Simulation summary

* aqueous [Zn(OH)2(H2O)3], trigonal bipyramidal, singlet: B3LYP-D4/C-PCM with 12 explicit outer waters mean bond length from Zn to hydroxide 1.955 Å, mean bond length from Zn to water 2.208 Å, mean number of hydrogen bonds donated to the outer waters 6.5, mean number of hydrogen bonds accepted from the outer waters 6